Calculated properties

* gas-phase dissociative ionization e⁻ + GaMe(OiPr) → Ga(OiPr)⁺ + CH3 + 2 e⁻: CCSD(T)//ωB97X-D3(BJ) (remark: not checked against measurements) thermochemical threshold energy at 0 K 9.82 eV